Simulation summary

compound, system, functional, remark, "through-thickness electric field in the film (positive along P, negative against it) [MV/cm]"
ferroelectric Pca2_1 Hf0.5Zr0.5O2(001) film sandwiched between W(110) electrodes under short-circuit conditions, "8 cation planes thick, ordered alloy, bcc W strained to fit the film, abrupt single-domain model, polarization counted from cubic fluorite, with La in place of all the outermost cations and 1/2 O removed for each outermost cation at its top interface, polarized toward the top interface", r²SCAN+rVV10, not checked against measurements, 0.3